Calculated properties

A surface O atom (bonded to H and Si, and to Hf of the adsorbate; donating an H bond to O; level with the adsorbate-free surface's top heavy atom) beside intact adsorbed HfBr4 on dimerized Si(100) (2×1) fully covered by OH/H pairs, one per dimer, with the OH groups in line along one side of the row (surface concentration Γ = 0.85 nm⁻²) was studied in r2SCAN ΔSCF on r2SCAN+rVV10 geometries (remark: its lab check passed, but had no case like this), where its BE(O 1s) relative to E_vac of the surface prior to adsorption (single-line experimental calibration) equals 537.24 eV.
Within r2SCAN, an In atom (neighbours O at 2.12, 2.18, 2.20, 2.21 and 2.32 Å; nearest metal Ga at 3.02 Å; 3.52 Å from the defect) at an O vacancy holding one H (charge 0; as H on metal; the missing O was bonded to 2 In and 2 Zn; nearest metals Zn at 1.9 Å, In at 2.0 Å, In at 2.5 Å, Zn at 2.8 Å and In at 3.5 Å) in InGaZnO₄ quenched into the amorphous state at 270 K ps⁻¹ (remark: a learned potential made the glass; this form is never the stable one in HSE06) is found to have a s contribution to the local spin moment in the PAW sphere of 0.008 electrons, a p-orbital spin population in the atom's PAW sphere of 0.025 electrons and a local d spin magnetization in the PAW sphere of 0.017 electrons.
Within RPBE, the Si atom adsorbed on the Si-terminated C49-HfSi₂(021) surface (bulk-terminated surface) (remark: the same calculation in r2SCAN missed its lab check on pure metals' adatoms; a lower path may exist; another, rearranged cut of this plane is lower; this ideal face wouldn't be stable in equilibrium) is found to have a migration barrier across [100] of 1.26 eV.
the conversion of surface-bound AlH₃Cl and MoO₂Cl into surface-bound MoHO₂Cl and AlH₂Cl on Mo(110) was studied in harmonic transition-state theory on optB88-vdW//rev-vdW-DF2 (remark: the same calculation in rev-vdW-DF2 missed its lab check on barriers; a bond is so stretched that an adsorbate may be little more than its pieces; the barrier may be far too high, as the path may not begin at the reactant's lowest pose; the path may not begin at the reactant's pose; only an estimate, as no saddle converged), where its log10 of the forward rate constant in s⁻¹ at 200 °C, per site at unit coverages equals 0.7, its log10 of the forward rate constant in s⁻¹ at 300 °C, per site at unit coverages equals 2.8 and its log10 of the forward rate constant in s⁻¹ at 400 °C, per site at unit coverages equals 4.3.
A surface Ru atom (bonded to H and 9 Ru, and to 2 B of the adsorbate; 1.1 Å below the adsorbate-free surface's top heavy atom) beside reacted B2H6 (split into B2H5 (on Ru) and H (on Ru)) on (2×2)-O/Ru(0001) (0.25 ML, hcp hollow) (surface concentration Γ = 0.99 nm⁻²) was studied in r2SCAN ΔSCF on r2SCAN+rVV10 geometries (remark: its lab check passed, but had no case like this; other products may be lower), where its binding energy of the Ru 3d5/2 photoemission line (zero at the Fermi level, calibrated using one measured line) equals 279.76 eV, its Ru 3d5/2 chemical shift referenced to the substrate's own Ru 3d5/2 line equals -0.24 eV, its Ru 3d5/2 BE shift from the substrate line (initial-state part only) equals -0.32 eV and its final-state component of the Ru 3d5/2 CLS (referenced to the substrate line) equals 0.08 eV.
Within r2SCAN+rVV10, Ir(111) slab, initially bare, with I surface coverage of 11.8 atoms per square nanometre (surface unit cell of 0.76 nm²) (remark: a rebuilt layer, which a real surface needn't reach) is found to have a Bader charge state (average net charge) of newly added I attached to 1 Ir of -0.23 e and an average I–Ir distance for added I with 1 bonded Ir neighbours of 2.683 Å.
ZrAu₃ (Pmmn, no. 59) (in the setting with a < b) was studied in PBEsol (remark: not checked against measurements), where its areal ballistic conductance for transport normal to the (001) plane equals 0.393 ×10¹⁵ S/m², its areal ballistic conductance for transport normal to the (100) plane equals 0.476 ×10¹⁵ S/m², its areal ballistic conductance for transport normal to the (010) plane equals 0.717 ×10¹⁵ S/m², its areal ballistic conductance for transport normal to the (110) plane equals 0.551 ×10¹⁵ S/m², its areal ballistic conductance for transport normal to the (101) plane equals 0.468 ×10¹⁵ S/m² and its areal ballistic conductance for transport normal to the (011) plane equals 0.563 ×10¹⁵ S/m².
Within HSE06 + Boltzmann transport with a constant mean free path, Ni₂GeP (Pbcm, no. 57) (r2SCAN-relaxed structure, c < b < a) (remark: the same calculation in r2SCAN missed its lab check) is found to have an ordinary Hall coefficient for B ∥ a and ω_cτ ≪ 1 at 295 K (R_H < 0 for electrons) of 1.29 ×10⁻¹⁰ m³/C, an ordinary Hall effect (OHE) coefficient in a weak b-axis magnetic field at 295 K (negative for electrons) of 0.857 ×10⁻¹⁰ m³/C, an ordinary Hall coefficient R_0 in the low-field limit (T = 295 K, H ∥ c, negative for electrons) of -0.943 ×10⁻¹⁰ m³/C and a direction-averaged ordinary low-field Hall coefficient R_H at 295 K (negative for electrons) of 0.400 ×10⁻¹⁰ m³/C.
Within r2SCAN, an O atom (bonded to 4 In; 3.17 Å from the defect) at an O vacancy (charge 0; the missing O was bonded to 2 In, 1 Ga and 1 Zn; nearest metals In at 1.4 Å, Ga at 1.7 Å, Zn at 2.5 Å, In at 2.5 Å and In at 3.7 Å) in amorphous In-Ga-Zn-O (In:Ga:Zn = 3:1:1) (remark: not checked against measurements; a learned potential made the glass; with the core hole its sign may differ) is found to have an O 1s BE shift (initial state only) vs. mean O BE of the defect-free film of -0.22 eV and a change in the atom's initial-state O 1s binding energy on introducing the defect of -0.04 eV.
Within DD-RSH-CAM, a Na interstitial defect (Naᵢ) in ordered Ge₀.₂₅Si₀.₇₅ (P-4m2, no. 115) (chemically ordered alloy) (remark: a lower state may be missing; this method missed its lab check) is found to have a max. stable charge state q of 1 e and a minimum stable charge state of 0.00 e.
polar orthorhombic (Pca21) Hf0.5Zr0.5O2 with Sc on 3.12% of the cation sites and Ta on 3.12% of the cation sites (stress-free, one quasi-random Hf15Zr15ScTaO64 cell, single domain, axis 1 the long one and 3 along the polarization as counted from fluorite) was studied in LDA (remark: not checked against measurements), where its piezoelectric charge coefficient (d33) equals -2.9 pm/V, its piezoelectric charge coefficient (d31) equals -1.3 pm/V, its piezoelectric charge coefficient (d32) equals -2.2 pm/V, its piezoelectric charge coefficient (d15) equals -1.9 pm/V, its piezoelectric charge coefficient (d24) equals 8.1 pm/V and its effective thin-film piezoelectric constant d33,f, clamped in plane, along c equals -4.13 pm/V.
the decomposition of CH₃N* into CH₃* and N* over Hf/N-terminated HfN(100) was studied in harmonic transition-state theory on r2SCAN+rVV10//rev-vdW-DF2 (remark: the same calculation in rev-vdW-DF2 missed its lab check on barriers; the program warned about an electronic state), where its 200 °C forward rate constant, log10(k/s⁻¹) equals -9.3, its 300 °C forward rate constant, log10(k/s⁻¹) equals -5.6, its 400 °C forward rate constant, log10(k/s⁻¹) equals -2.9 and its log10 of the reverse rate constant in s⁻¹ at 300 °C, per site at unit coverages equals -4.3.
Pt_Ta in a-Ta₂N (averaged over sites) was studied in RPBE on r2SCAN geometries (remark: not checked against measurements; a learned potential made the glass; sites were chosen for an easy hop of the host's atom), where its migration barrier into a neighboring Ta vacancy equals 0.51 eV.
Zn_Ta in TaSi₂(10-12) (Si-terminated, site depth 4.2 Å) was studied in BEEF-vdW on rescaled rev-vdW-DF2 geometries (remark: the same calculation in rev-vdW-DF2 missed its lab check on pure metals), where its formation energy of substitutional Zn on the Ta site (referenced to the elemental solids) equals 3.75 eV.
An O atom (bonded to 2 In and 1 Ga at 1.87 to 2.16 Å) in amorphous In-Ga-Zn-O (In:Ga:Zn = 4:2:3) (quenched sample no. 6, free of defects) was studied in LAK on r2SCAN geometries (remark: such values missed their lab check; a learned potential made the glass), where its ¹⁷O quadrupole coupling constant (C_Q) equals 4.26 MHz.
Within HSE06, a complex of Hf-site Mg and an O vacancy (MgHf–VO) in monoclinic HfO₂ (charge -1, spin 1/2, on the O site with 3 Hf at a mean 2.08 Å, about C1 symmetry, nucleus: O with 2 Hf at 1.98 to 2.07 Å and 1 Mg at 2.03 Å, 3.94 Å from the atom with the most spin) is found to have a p-orbital spin population in the atom's PAW sphere of 0.005 electrons.
Interstitial S at the 1/2⟨110⟩ 60° dislocation in Cu (Fm-3m) (Burgers vector 1/2⟨110⟩, line along ⟨110⟩, glide plane (111), one defect per 7.6 Å of line) was studied in RPBE on PBEsol geometries (remark: the same calculation in r2SCAN missed its lab check), where its E_b to the dislocation, positive if attractive equals 1.20 eV.
The reaction B-N + H2 → B-H + H-N of one molecule with one B-N bond in amorphous SiBCN (hydrogen content 8 at.%, cell composition Si₂₈B₂₄N₅₄C₈H₁₀) (for a typical B–N bond of 1.49 Å, with 2 N and 1 C neighbors on the attacked B and 1 B and 2 Si on the leaving N, whose other bonds make angles of 104° and 129° with this bond) was studied in r2SCAN on r2SCAN+rVV10 geometries (remark: not checked against measurements; the glass is a bond-switching model; this glass's gap and easiest reactions may be those of defects), where its energy of the molecular precursor state relative to the gas-phase molecule plus the empty glass equals -0.06 eV.
Within r2SCAN on r2SCAN+rVV10 geometries, a free-standing (011) slab of polar orthorhombic (Pca21) Hf₀.₅Zr₀.₅O₂ with 8 cation layers (polarization along the c axis, alternating Hf/Zr layers, per 37 Å² surface cell: 4 adsorbed H₂O per side, 1 H⁺ moved from the positive to the negative side) (remark: not checked against measurements) is found to have a surface formation energy (mean of both faces, relative to the crystal and free H2O at 0 K) of -0.46 J/m2, an E − E_ref (ref.: bulk monoclinic P21/c with isolated H₂O at 0 K) of -80.0 meV per cation and a total energy of the corresponding bulk phase relative to the bulk m-phase (P21/c) of 54.6 meV per cation.
Within rev-vdW-DF2//r2SCAN+rVV10, the reaction OH* + OctPO3H2 → C8H18O3P* + H2O (OctPO3H2 = octylphosphonic acid) on amorphous SiO₂ film surface with an areal OH density of 4.1/nm² (2.90 nm² surface unit cell) (remark: r2SCAN+rVV10 missed its lab check on barriers; one patch of a glass that a learned potential made; the slab has a lower form) is found to have a reaction barrier from the adsorbed state of 1.03 eV and an apparent barrier (transition state vs. separated reactants) of -0.66 eV.
one V atom on free-standing pristine monolayer h-BN was studied in r2SCAN+rVV10 (remark: this method missed its lab check), where its maximum binding energy over all sites, relative to the free atom (positive = bound) equals 0.67 eV, its saddle-point energy for permeation relative to the free atom equals 4.37 eV, its energy relative to bulk V at its deepest site equals 4.25 eV and its energy relative to bulk V at the transition state for passing through equals 9.28 eV.
Within r2SCAN, a Zn atom (bonded to 4 O; to 5 O without the defect; 2.50 Å from the defect) at an O vacancy (charge +2; the missing O was bonded to 2 In and 2 Zn; nearest metals In at 2.4 Å, Zn at 2.5 Å, Zn at 2.5 Å, In at 2.7 Å and Zn at 3.0 Å) in amorphous In-Ga-Zn-O (In:Ga:Zn = 5:1:3) (remark: such values missed their lab check; a learned potential made the glass) is found to have a ⁶⁷Zn quadrupolar coupling constant C_Q of 37.6 MHz and an asymmetry parameter of the nuclear quadrupole interaction of 0.29.
Within HISS + one-dimensional multiphonon theory with HSE06 coupling, a complex of Si-site Ge and a N vacancy (GeSi–VN) in β-Si₃N₄ (P6₃/m, no. 176) (N site surrounded by 3 Si atoms averaging 1.73 Å away, m_tot(q = 0) = 1 μB, m_tot(q = -1) = 0 μB, q = -1 not in its ground-state configuration) (remark: other routes probably dominate; such values missed their lab check badly, and real capture can be far faster) is found to have a direct multiphonon hole capture cross-section at 300 K, charge state -1 of 4.7e-23 cm².
the intermediate in the aqueous cleavage of the Zr-N bond of ZrF3-NHZr(OH)3 (a cluster model of the oxidised surface of a nitride of Zr) by HCl (3 further explicit waters, etchant at 1 mol/L, its parts already together, a path on which the metal first binds the new group; at this point: with the bond whole and a new group other than water on the metal) was studied in B3LYP-D4/C-PCM, where its Zr-N bond distance (bond to the leaving group) equals 2.259 Å.
Within PBEsol, P21/c Hf₀.₅Zr₀.₅O₂ with 12.5% of the cations replaced by Cr, charge-balanced by O vacancies at 3.12% site concentration (unstressed, disorder represented by a single Hf₁₄Zr₁₄Cr₄O₆₂ quasirandom cell) is found to have a tr(ε^S)/3 (static, relative) of 18.9, a lowest eigenvalue of the clamped static dielectric tensor of 15.9, an intermediate principal value of the clamped static dielectric tensor of 19.4 and a largest principal static relative permittivity ε^S of 21.4.
Within ωB97M-V//ωB97X-D3(BJ), GaH₃(CO)⁻(g) → GaH₃⁻(g) + CO(g) (remark: not checked against measurements) is found to have an energy change on dissociation at 0 K of 0.54 eV.
A Ga atom (bonded to 4 O at 1.77 to 1.87 Å) in a-Ga₂O₃ (quenched sample no. 4, free of defects) was studied in r2SCAN (remark: such values missed their lab check; a learned potential made the glass), where its ⁷¹Ga C_Q equals -25.5 MHz and its asymmetry parameter of the nuclear quadrupole interaction equals 0.49.
Within HSE06, a complex of C-site O and a Si vacancy (OC–VSi) in 4H-SiC (P6₃mc, no. 186) (4H polytype, charge 0, spin 1, on the hexagonal site of C and the quasi-cubic site of Si, about Cs symmetry, nucleus: Si with 4 C at 1.82 to 1.90 Å, 1.82 Å from the atom with the most spin, mean of 2 alike, the lower in isotropic coupling's size of 2 such) is found to have a spin-up minus spin-down electron count in the atom's Voronoi cell of 0.008 electrons, an atomic s spin population ρ_s (PAW sphere) of -0.003 electrons, a p-orbital spin population in the atom's PAW sphere of -0.006 electrons and a d-projected spin magnetization within the atom's PAW sphere of 0.009 electrons.
Within PBEsol ΔSCF on r2SCAN+rVV10 geometries, a C atom (in C5H9N2, which has no bond to the surface; bonded to H and 2 N) of reacted 1,3-dimethylimidazol-2-ylidene (turned into C5H9N2 (with H from the slab, with no bond to the surface)) on O-terminated TiN(111) (1 ML of O on the sites of the next N layer, with H on one third of the O atoms) (surface concentration Γ = 1.08 nm⁻²) (remark: not checked against measurements; an idealized termination; other products may be lower; a charge-transfer final state, so the main line may lie higher) is found to have a core-level C 1s binding-energy shift (relative to C bonded to 2 N in gaseous IMe, after adding the adsorbate-free surface's work function) of 0.32 eV.
Within ωB97M-V//r2SCAN+rVV10, the reaction GeH4(g) + Cl* → GeH3* + HCl(g) (exchange with a surface group; the two bonds swap partners) at a surface Ge atom next to Ge on chlorine-terminated Si(001)-2×1 surface (surface cell area 2.36 nm²) (remark: not checked against measurements; includes a rearrangement after desorption) is found to have a max(E_j − E_i) over all states i and later states j of the reaction path, including the desorbed state of 1.59 eV.
B-site Sb (SbB) in c-BAs (1 × 10²⁰ cm⁻³ defects in the +1 charge state, 1 unpaired electron each, excluding scattering by free carriers) was studied in r2SCAN + T-matrix and Boltzmann transport (remark: this method missed its lab check on dopants that give free carriers; leaves out scattering by the defect's spin or reorientation), where its mean defect scattering rate of 1.5 THz phonons equals 25 ns⁻¹, its mean defect scattering rate of 2 THz phonons equals 330 ns⁻¹, its mean defect scattering rate of 3 THz phonons equals 33 ns⁻¹, its mean defect scattering rate of 4 THz phonons equals 66 ns⁻¹, its mean defect scattering rate of 6 THz phonons equals 67 ns⁻¹ and its mean defect scattering rate of 8 THz phonons equals 73 ns⁻¹.
Within LAK + Boltzmann transport with a constant mean free path, YRh₃Si₂ (Imma, no. 74) (r2SCAN-optimized geometry with lattice parameters c < a < b) (remark: the same calculation in r2SCAN missed its lab check; so anisotropic that a polycrystal's value can lie far from the mean) is found to have a Hall carrier density at 295 K from the absolute value of the average Hall coefficient of 0.356 ×10²² cm⁻³ and a μ_H(295 K) per nm of mean free path of 4.60 cm²/(V s).